one F atom on free-standing pristine graphene | transition-state theory on rev-vdW-DF2 on r2SCAN+rVV10 geometries (remark: not checked against measurements; bonds of the sheet break open; the atom probably desorbs more easily than it passes; rough, by a factor of ten or more; no tunnelling) | log10 k (k in s⁻¹) for crossing the sheet's penetration barrier at 25 °C, starting from the landing site: -141.5 | log10 k (k in s⁻¹) for crossing the sheet's penetration barrier at 400 °C, starting from the landing site: -55.7
one Cl atom on a free-standing trigonal prismatic (1H) MoS2 monolayer with one top-plane S atom removed | transition-state theory on rev-vdW-DF2 on r2SCAN+rVV10 geometries (remark: not checked against measurements; bonds of the sheet break open; new bonds form within the sheet; the guest pulls one of the sheet's atoms from its place; the atom probably desorbs more easily than it passes; rough, by a factor of ten or more; no tunnelling) | log10 k_pen (s⁻¹), from where it lands from above, 25 °C: -96.8 | log10 k_pen (s⁻¹), from where it lands from above, 400 °C: -35.9
isolated Si atom on suspended pristine monolayer h-BN | transition-state theory on RPBE-D3(0) on r2SCAN+rVV10 geometries (remark: not checked against measurements; bonds of the sheet break open; the atom probably desorbs more easily than it passes; assumes that the spin changes freely; rough, by a factor of ten or more; no tunnelling) | log10 k (k in s⁻¹) for crossing the sheet's penetration barrier at 25 °C, starting from the landing site: -72.5 | log10 k (k in s⁻¹) for crossing the sheet's penetration barrier at 400 °C, starting from the landing site: -25.8